DFT results

When a two-dimensional structure of ordered Mo0.5W0.5Te2 is calculated with HSE06 (remark: doubtful: it includes the strain energy of another functional's geometry), the mixing energy relative to isostructural MoTe2 and WTe2 sheets is -1.420 meV atom⁻¹.